Calculated properties

| formula | space group | functional | remark | result |
|---|---|---|---|---|
| RbHgGeF6 | P-1 | hybrid DFT (HSE06) | without LO-TO splitting | ω_max(Γ) 672 1/cm |
| AuSH | #39 | r2SCAN+D4 | - | crystallographic density Dx 7.02 g/cm^3; ΔE vs. competing phases -21 meV/atom |
| GeAsS | C2/m | r2SCAN+D4 | - | magnetization M 0.00 μB per atom |
| InSeCl (indium selenide chloride) | #8 | HSE06 with spin-orbit coupling | - | uniaxial spin fraction at the CB edge (HSE06) 96 %; CBM spin splitting (HSE06) 0.000 meV; energy gap Eg from the HSE06 hybrid functional with spin–orbit interaction 2.66 eV; HSE06 spin splitting at the valence band maximum 46 meV; HSE06 Rashba coefficient αR at the CBM 0.06 eV Å; overall single-axis fraction of the CBM spin texture (HSE06) 83 % |
| AgHg | #187 | DFT (r2SCAN) | - | crystallographic density Dx 12.84 g/cm^3; cohesive energy 1.62 eV atom⁻¹; density of states at the Fermi level 0.281 per eV per atom |
| IrCuBe2 | #225 | DFT (r2SCAN) | - | magnetization M 0.00 μB per atom |
| Cs2ZrS2Cl2 | #139 | hybrid DFT (HSE06) | - | calculated bandgap energy 1.05 eV |
| K2ZnTe2 | #72 | r2SCAN+rVV10 | - | crystallographic density Dx 3.81 g/cm^3; ΔE vs. competing phases -51 meV/atom; cohesive energy 2.74 eV atom⁻¹ |
| Tl2(OH)Br | #11 | G₀W₀@r2SCAN (with r2SCAN's spin-orbit coupling added) | - | calculated lowest direct energy gap at the G0W0 level including spin–orbit interaction 3.16 eV; calculated energy difference between the lowest direct and fundamental quasiparticle gaps (G₀W₀ including spin–orbit coupling) 0.25 eV |
| CaGe3Te4 | #221 | r2SCAN+rVV10 | - | conduction-band density of states effective mass 0.48 m_e; m*e along the lightest axis 0.18 m_e; effective electron mass mn* in the direction of largest mass 0.18 m_e; interband spacing to the next-higher band at the electron band edge 0.00 eV; density of states effective mass of holes mdh 0.16 m_e; smallest principal effective mass of holes 0.07 m_e |
| LaBi2O4I | #123 | r2SCAN+rVV10 | - | ε(0) 29.9 |
| Na2AgAs | #63 | DFT (r2SCAN) | - | E_f -0.47 eV atom⁻¹ |